r²SCAN with HSE06 band edges gives an Al-for-Zr substitution in orthorhombic sodium rhodium zirconium oxide NaRhZrO₄ (Imma) (remark: further charges may be stable) a (−/0) thermodynamic transition level above the valence band edge of 0.60 eV and a (−/0) thermodynamic transition level below the conduction band edge of 2.48 eV.
DFT-r2SCAN gives a neutral Ge-site vacancy in alpha-PbO2-type germanium oxide (Ge-rich limit) an energy of formation of 11.57 eV.